Simulation summary

DFT (r2SCAN) predicts that cubic ordered Hf0.125Ti0.875N [#225] has a ρ of 6.64 g/cm3, a decomposition energy (negative if stable) of 19 meV per atom, a crystal binding energy relative to isolated atoms of 6.76 eV per atom and a density of states at the Fermi level of 0.43 per eV per atom.
DFT (r2SCAN) predicts that tetragonal calcium silver silicide (CaAg6Si2) [#123] has a ρ of 7.48 g/cm3, a decomposition energy (negative if stable) of 25 meV per atom, a crystal binding energy relative to isolated atoms of 3.33 eV per atom and a density of states at the Fermi level of 0.29 per eV per atom.
r²SCAN+rVV10 gives orthorhombic Hg3 S2 Te1 [#44] a ρ of 7.74 g/cm3, a decomposition energy (negative if stable) of 46 meV per atom, a crystal binding energy relative to isolated atoms of 1.98 eV per atom and a density of states at the Fermi level of 0.01 per eV per atom.
DFT (r2SCAN) predicts that monoclinic yttrium sulfide (YS2) [#14] has a ρ of 4.19 g/cm3, a decomposition energy (negative if stable) of 19 meV per atom and a crystal binding energy relative to isolated atoms of 5.32 eV per atom. Experimentally, YS2 (phase not stated) has a density of 4.35 g/cm³ (x-ray).
r²SCAN+rVV10 predicts that 2H-AgGaO2 [P63/mmc] has a ρ of 7.35 g/cm3, a decomposition energy (negative if stable) of -67 meV per atom and a crystal binding energy relative to isolated atoms of 4.44 eV per atom.
DFT (r2SCAN) predicts that RuNbO4 [Cmmm] has a ρ of 6.33 g/cm3, a decomposition energy (negative if stable) of 97 meV per atom, a crystal binding energy relative to isolated atoms of 6.05 eV per atom and a density of states at the Fermi level of 0.30 per eV per atom.
DFT (r2SCAN) gives orthorhombic La-Ni compound LaNi [#63] a ρ of 7.22 g/cm3, a decomposition energy (negative if stable) of -15 meV per atom, a crystal binding energy relative to isolated atoms of 4.54 eV per atom and a density of states at the Fermi level of 0.78 per eV per atom.
r²SCAN+rVV10 gives monoclinic tantalum molybdenum sulfide (Ta3MoS8) [#8] a ρ of 6.47 g/cm3, a decomposition energy (negative if stable) of 7 meV per atom, a crystal binding energy relative to isolated atoms of 5.79 eV per atom and a density of states at the Fermi level of 0.23 per eV per atom.
DFT (r2SCAN) predicts that orthorhombic vanadium silicide (VSi) [#62] has a ρ of 4.96 g/cm3, a crystal binding energy relative to isolated atoms of 5.12 eV per atom and a density of states at the Fermi level of 0.139 per eV per atom.
DFT (r2SCAN) gives tetragonal Zr-Nb-Ga compound ZrNbGa [#139] a ρ of 7.44 g/cm3, a decomposition energy (negative if stable) of -2 meV per atom, a crystal binding energy relative to isolated atoms of 5.50 eV per atom and a density of states at the Fermi level of 0.86 per eV per atom.
r²SCAN+rVV10 predicts that WO2F2 [Pmc21] has a ρ of 4.39 g/cm3, a decomposition energy (negative if stable) of 60 meV per atom and a crystal binding energy relative to isolated atoms of 5.75 eV per atom.
DFT (r2SCAN) gives orthorhombic bismuth aluminum tantalum oxide (BiAl7Ta16O48) [#69] (NSP calculation) a ρ of 8.51 g/cm3 and a crystal binding energy relative to isolated atoms of 7.01 eV per atom.
DFT (r2SCAN) predicts that tetragonal Ag1 As1 In2 Se2 [#119] has a ρ of 5.59 g/cm3, a decomposition energy (negative if stable) of 10 meV per atom, a crystal binding energy relative to isolated atoms of 3.07 eV per atom and a density of states at the Fermi level of 0.00 per eV per atom.
DFT (r2SCAN) predicts that pyrochlore Gd2Sn2O7 has a ρ of 7.67 g/cm3, a decomposition energy (negative if stable) of -91 meV per atom and a crystal binding energy relative to isolated atoms of 5.93 eV per atom.
DFT (r2SCAN) gives orthorhombic scandium zirconium nitride (Sc3ZrN4) [#65] a ρ of 5.08 g/cm3, a decomposition energy (negative if stable) of -1 meV per atom, a crystal binding energy relative to isolated atoms of 6.77 eV per atom and a density of states at the Fermi level of 0.15 per eV per atom.
DFT (r2SCAN) gives alpha-W2C [P-3m1] a ρ of 16.82 g/cm3, a decomposition energy (negative if stable) of 184 meV per atom, a crystal binding energy relative to isolated atoms of 7.78 eV per atom and a density of states at the Fermi level of 0.45 per eV per atom. When it is measured, the density is 17.34 g/cm³ (Mo2C type, x-ray). When W2C (hexagonal) is measured, the cohesive energy is 8.44 eV per atom (atomization energy from thermochemical data at 298 K).
r²SCAN+rVV10 gives ZrPdCu [I4mm] a ρ of 8.97 g/cm3, a decomposition energy (negative if stable) of 7 meV per atom, a crystal binding energy relative to isolated atoms of 5.35 eV per atom and a density of states at the Fermi level of 0.44 per eV per atom.
DFT (r2SCAN) gives monoclinic Na3 O12 Si3 Ta1 Zr1 [#9] a ρ of 3.92 g/cm3, a decomposition energy (negative if stable) of 29 meV per atom and a crystal binding energy relative to isolated atoms of 6.21 eV per atom.
HSEsol predicts that triclinic Ag18 Mn1 N6 O18 Se5 [#1] has a ρ of 6.60 g/cm3 and a decomposition energy (negative if stable) of 377 meV per atom.
DFT (r2SCAN) gives hexagonal calcium nickel silicide (CaNi2Si) [#194] a ρ of 4.61 g/cm3, a decomposition energy (negative if stable) of -29 meV per atom, a crystal binding energy relative to isolated atoms of 4.56 eV per atom and a density of states at the Fermi level of 0.54 per eV per atom.
HSE06+D3 predicts that orthorhombic vanadium molybdenum fluoride (VMo7F48) [#71] has a ρ of 2.72 g/cm3 and a decomposition energy (negative if stable) of 55 meV per atom.
r²SCAN+U gives MgFe2PdO6 [R3] a ρ of 5.45 g/cm3 and a decomposition energy (negative if stable) of 34 meV per atom.
DFT (r2SCAN) gives orthorhombic zirconium aluminum germanide (Zr2AlGe) [#38] a ρ of 6.10 g/cm3, a decomposition energy (negative if stable) of 13 meV per atom, a crystal binding energy relative to isolated atoms of 5.49 eV per atom and a density of states at the Fermi level of 0.46 per eV per atom.
DFT (r2SCAN) predicts that Ca4Ag3Sn [Pm] has a ρ of 4.53 g/cm3, a decomposition energy (negative if stable) of 52 meV per atom, a crystal binding energy relative to isolated atoms of 2.94 eV per atom and a density of states at the Fermi level of 0.43 per eV per atom.
DFT (r2SCAN) gives orthorhombic calcium niobium oxide (CaNb2O4) [#57] a ρ of 5.48 g/cm3 and a crystal binding energy relative to isolated atoms of 6.69 eV per atom.
DFT (r2SCAN) predicts that tetragonal calcium rhodium germanide (CaRhGe3) [#107] has a ρ of 6.21 g/cm3, a decomposition energy (negative if stable) of 37 meV per atom, a crystal binding energy relative to isolated atoms of 4.40 eV per atom and a density of states at the Fermi level of 0.33 per eV per atom.
DFT (r2SCAN) gives rhombohedral Al4 Cd1 Sb4 Te1 [#160] a ρ of 4.55 g/cm3, a decomposition energy (negative if stable) of 11 meV per atom and a crystal binding energy relative to isolated atoms of 3.11 eV per atom.
DFT (r2SCAN) predicts that K2AgAs [Cmcm] has a ρ of 3.65 g/cm3, a decomposition energy (negative if stable) of -38 meV per atom and a crystal binding energy relative to isolated atoms of 2.36 eV per atom.
r²SCAN+rVV10 gives beta′-CuZn a ρ of 8.72 g/cm3, a decomposition energy (negative if stable) of 1 meV per atom, a crystal binding energy relative to isolated atoms of 3.02 eV per atom and a density of states at the Fermi level of 0.23 per eV per atom. In experiments on it, the density is 8.32 g/cm³ (zhanghengite, calculated from X-ray cell).
r²SCAN+rVV10 predicts that hexagonal scandium iodide (ScI3) [#194] has a ρ of 3.95 g/cm3, a decomposition energy (negative if stable) of 143 meV per atom and a crystal binding energy relative to isolated atoms of 3.44 eV per atom. Experimentally, ScI3 (R-3) has a density of 4.65 g/cm³ and a cohesive energy of 3.23 eV per atom (heats of formation).
DFT (r2SCAN) predicts that ScZn11Al [Imm2] has a ρ of 6.81 g/cm3, a decomposition energy (negative if stable) of -1 meV per atom, a crystal binding energy relative to isolated atoms of 1.99 eV per atom and a density of states at the Fermi level of 0.23 per eV per atom.
DFT (r2SCAN) gives orthorhombic hafnium iron silicide (HfFeSi) [#62] (NSP calculation) a ρ of 10.14 g/cm3, a crystal binding energy relative to isolated atoms of 5.86 eV per atom and a density of states at the Fermi level of 0.251 per eV per atom.